DFT results

r2SCAN on r2SCAN+rVV10 geometries gives a surface Pt atom (bonded to 9 Pt, and to W of the adsorbate; 0.1 Å above the adsorbate-free surface's top heavy atom; Pt-Pt 2.71 to 2.93 Å, Pt-adsorbate W 2.65 Å; one of 2 alike) beside the adsorbed product of the step W(CO)5* → W(CO)4* + CO* (earlier: W(CO)6 dissociates at its bond to CO) on adsorbate-free Pt (111) facet (coverage 0.94 × 10¹⁴ cm⁻²) (remark: the program warned about the relaxation's electronic state; the product may have lower forms) a Bader charge of Pt (ground state) of -0.16 e, a Bader charge of Pt (with the core hole, counting its charge) of -0.09 e and a range of the initial-state Pt 4f7/2 shifts over the like atoms (highest less lowest) of 0.07 eV.